Calculated properties

compound; space group; case; method; result
CoNiSi; F-43m; on the lattice of PtNiSi; LDA; "mean distance to the nearest neighbour 2.384 Å; mean distance from the Co site to its 4 nearest neighbours 2.384 Å"
SnCdO2; Aem2; on the lattice of SnGeO2; rev-vdW-DF2; "mean distance to the nearest neighbour 2.219 Å; mean distance from the Cd site to its 2 nearest neighbours 2.287 Å"
WSeTe; -; sheet, -2% biaxial strain in its plane; PBEsol; "mean distance to the nearest neighbour 2.582 Å; height between the outermost atoms 3.549 Å; shortest distance from W to its first shell of neighbours 2.525 Å; longest distance from W to its first shell of neighbours 2.697 Å"
Hf₄P₂TeSe₃Cl₂; -; nanosheet; PBEsol; "mean distance to the nearest neighbour 2.574 Å; height between the outermost atoms 3.279 Å; lattice constant a 7.370 Å; lattice constant b 12.85 Å; mean distance from the Te site to its 3 nearest neighbours 2.896 Å"
Na2ZnNbO4; P-6m2; on the lattice of Na2ZnVO4; PBE; "mean distance to the nearest neighbour 2.007 Å; mean distance from the Nb site to its 2 nearest neighbours 1.896 Å"
CeCsO₂; P4/mmm; +2% uniaxial deformation along [001], cell otherwise fixed; LDA; "mean distance to the nearest neighbour 2.429 Å; shortest distance from Ce to its first shell of neighbours 2.189 Å; longest distance from Ce to its first shell of neighbours 2.189 Å"
NbTe₂ (niobium ditelluride); -; nanosheet; PBEsol; "mean distance to the nearest neighbour 2.786 Å; height between the outermost atoms 3.690 Å; lattice constant a 3.615 Å; mean distance from the Nb site to its 6 nearest neighbours 2.786 Å"
Ti₂PbBaO₆; I4mm; +1.6% biaxial strain parallel to (001), zero out-of-plane strain; PBEsol; "mean distance to the nearest neighbour 2.050 Å; shortest distance from Ba to its first shell of neighbours 2.770 Å; longest distance from Ba to its first shell of neighbours 2.971 Å"
TiScC₂; R3̄m; +2% uniaxial deformation along [0001], cell otherwise fixed; PBEsol; "mean distance to the nearest neighbour 2.213 Å; shortest distance from Ti to its first shell of neighbours 2.181 Å; longest distance from Ti to its first shell of neighbours 2.181 Å"
Pd3AuCu4; Pmm2; -3% uniaxial strain along [001], other dimensions held; PBEsol; "mean distance to the nearest neighbour 2.518 Å; shortest distance from Cu to its first shell of neighbours 2.493 Å; longest distance from Cu to its first shell of neighbours 2.709 Å"
Sc4YN5; I4/mmm; +1% uniaxial strain along [001], other dimensions held; PBEsol; "mean distance to the nearest neighbour 2.227 Å; shortest distance from N to its first shell of neighbours 2.212 Å; longest distance from N to its first shell of neighbours 2.411 Å"
Rb2TeCl3I3; R3m; on the lattice of Cs2TeCl3I3; PBEsol; "mean distance to the nearest neighbour 2.924 Å; mean distance from the Rb site to its 12 nearest neighbours 3.963 Å"
ordered Hg₀.₇₅Zn₀.₂₅S₀.₅Se₀.₅; Cm; at the lattice parameters of Cd₃ZnS₂Se₂; r²SCAN; "mean distance to the nearest neighbour 2.468 Å; mean distance from the Hg site to its 4 nearest neighbours 2.594 Å"
ordered In₀.₅Ga₀.₂₅Al₀.₂₅P; P4̄m2; at the lattice parameters of In₂GaAlAs₄; PBE; "mean distance to the nearest neighbour 2.547 Å; mean distance from the P site to its 4 nearest neighbours 2.583 Å"
YSc2InN4; I-4m2; -3% uniaxial strain along [001], other dimensions held; PBEsol; "mean distance to the nearest neighbour 2.197 Å; shortest distance from In to its first shell of neighbours 2.315 Å; longest distance from In to its first shell of neighbours 2.331 Å"
PtRh; R3̄m; shear strain of +2.4% between the [11̄00] and [112̄0] directions; PBEsol; "mean distance to the nearest neighbour 2.698 Å; shortest distance from Rh to its first shell of neighbours 2.698 Å; longest distance from Rh to its first shell of neighbours 2.754 Å"
HfO₂ (hafnium oxide); P4₂/mnm; at the lattice parameters of WO₂; PBEsol; "mean distance to the nearest neighbour 1.988 Å; mean distance from the Hf site to its 6 nearest neighbours 2.002 Å"
Hg₂PbS₂Se; P3m1; at the lattice parameters of PbCd₂S₂Se; PBE; "mean distance to the nearest neighbour 2.655 Å; mean distance from the Hg site to its 4 nearest neighbours 2.646 Å"
fluorite-type scandium dihydride; Fm3̄m; +3% biaxial strain parallel to (001), zero out-of-plane strain; r²SCAN; "mean distance to the nearest neighbour 2.107 Å; shortest distance from H to its first shell of neighbours 2.107 Å; longest distance from H to its first shell of neighbours 2.107 Å"
ordered W₀.₂₅Mo₀.₇₅S₁.₂₅Se₀.₇₅; Cm; +2.4% biaxial strain parallel to (100), zero out-of-plane strain; PBE+D3(BJ); "mean distance to the nearest neighbour 2.449 Å; shortest distance from W to its first shell of neighbours 2.412 Å; longest distance from W to its first shell of neighbours 2.549 Å"
TiCu; P3m1; on the lattice of AlCu; PBE; "mean distance to the nearest neighbour 2.582 Å; mean distance from the Ti site to its 12 nearest neighbours 2.726 Å"
NbCaO₃; Pm3̄m; at the lattice parameters of CaTiO₃; PBEsol; "mean distance to the nearest neighbour 2.081 Å; mean distance from the Nb site to its 6 nearest neighbours 1.922 Å"
CuAu-ordered GaAs₀.₅Sb₀.₅; P4̄m2; +3% biaxial strain parallel to (001), zero out-of-plane strain; PBEsol; "mean distance to the nearest neighbour 2.583 Å; shortest distance from Sb to its first shell of neighbours 2.663 Å; longest distance from Sb to its first shell of neighbours 2.663 Å"
ordered InP₀.₅As₀.₅; P4̄m2; +4.5% uniaxial deformation along [001], cell otherwise fixed; PBEsol; "mean distance to the nearest neighbour 2.615 Å; shortest distance from As to its first shell of neighbours 2.661 Å; longest distance from As to its first shell of neighbours 2.661 Å"
CrN (chromium nitride); P6̄m2; at the lattice parameters of WN; PBEsol; "mean distance to the nearest neighbour 2.183 Å; mean distance from the Cr site to its 6 nearest neighbours 2.183 Å"
HfWCSi; R3m; at the lattice parameters of WTiCSi; r²SCAN; "mean distance to the nearest neighbour 2.240 Å; mean distance from the Hf site to its 3 nearest neighbours 2.186 Å"
VS₂ (vanadium disulfide); -; nanosheet, +1.5% in-plane uniaxial strain perpendicular to the shortest lattice vector; LDA; "mean distance to the nearest neighbour 2.310 Å; height between the outermost atoms 2.918 Å; shortest distance from S to its first shell of neighbours 2.310 Å; longest distance from S to its first shell of neighbours 2.320 Å; transverse strain in the plane -0.183 %"
Ga2Al3P2As3; R3m; +3% uniaxial strain along [1-100], other dimensions held; PBEsol; "mean distance to the nearest neighbour 2.421 Å; shortest distance from As to its first shell of neighbours 2.451 Å; longest distance from As to its first shell of neighbours 2.476 Å"
cubic BaF2; Fm-3m; -3% biaxial strain in the (110) plane, other dimensions held; PBE; "mean distance to the nearest neighbour 2.652 Å; shortest distance from F to its first shell of neighbours 2.652 Å; longest distance from F to its first shell of neighbours 2.680 Å"
CaYbMg4Bi4; C2/m; on the lattice of SrYbMg4Bi4; PBEsol; "mean distance to the nearest neighbour 2.999 Å; mean distance from the Ca site to its 6 nearest neighbours 3.303 Å"
IrScSi₃; I4mm; at the lattice parameters of LaIrSi₃; PBE; "mean distance to the nearest neighbour 2.516 Å; mean distance from the Sc site to its 17 nearest neighbours 3.287 Å"
WHfTe4; -; sheet, on the lattice of WMoTe4; PBE; "mean distance to the nearest neighbour 2.781 Å; height between the outermost atoms 3.872 Å; mean distance from the Hf site to its 8 nearest neighbours 3.002 Å"